First-principles data

HfPtCuZn (F-43m), using the TaPtCuZn cell parameters | GAM | calculated band gap: 0.00 eV
SrBiAgSe3 (Cmcm) | GGA-PBEsol | Debye temperature (elastic): 177.4 K